compound	symmetry	case	method	remark	result
Hf2HgN2	P4mm	-	PET-OMAD-S (machine-learned potential)	without LO-TO splitting	highest zone-center phonon 611 cm⁻¹
Pb2SnZrO6	P4/mmm	-	LDA	-	electron effective mass 0.28 electron masses
In2GaAlO6	Cm	+3% biaxial strain in the (001) plane	MACE-MPA-0 (machine-learned potential)	-	volume 12.4 Å³ per atom
Zr3HfO8	P-4m2	-2% biaxial strain in the (001) plane	PBE	-	electron effective mass 0.90 electron masses
K2AgGaF6	Fm-3m	-	PBEsol	-	bulk modulus 56 GPa
ZnNiO2	C2/m	-	PBEsol	not the ground state	volume 9.3 Å³ per atom
Sr2HfPbO6	P4/m	-	PBE	-	volume 14.6 Å³ per atom
W2Mo2SeTe7	Pm	-	rev-vdW-DF2	-	density of states within about 0.4 eV of the Fermi level 0.323 states/eV per atom